DFT results

Crystal; System; Functional; Remark; ¹⁷O quadrupole coupling constant (C_Q) [MHz]
a-InGaZnO4; "O atom (bonded to 2 In and 1 Ga; 2.67 Å from the defect) at interstitial H (charge -1; as a hydroxyl; nearest metals Zn at 2.6 Å, Zn at 2.7 Å, In at 2.7 Å, Ga at 3.1 Å and Ga at 3.3 Å)"; HSE06 on r2SCAN geometries; "such values missed their lab check; a learned potential made the glass; metals trap two of the electrons, and in HSE06 such forms are almost never as stable as charge +1; includes a lasting rearrangement of the glass"; 5.61